{"formula": "Ga3AlN2P2", "sg": "Cmm2", "case": "+3.6% biaxial strain in the (001) plane", "xc": "PBEsol+D3(BJ)", "energy relative to the unstrained cell [meV/atom]": 19.57, "mean in-plane stress, positive in tension [GPa]": 5.505}
{"formula": "iridium ditelluride (IrTe2)", "sg": "P-3m1", "case": "+2.25% uniaxial strain along [11-20], other dimensions held", "xc": "DFT (PBE)", "density of states within about 0.2 eV of the Fermi level [states/eV per atom]": 0.605, "mean Fermi velocity [10⁵ m/s]": 5.508}